Computed values

Compound & Symmetry & Method & Nearest neighbours (As–As) [Å] & Nearest neighbours (Sr–As) [Å] \\
\hline
As$_4$Sr$_5$ & Cmce & r²SCAN+rVV10 & 2.54 & 3.11 \\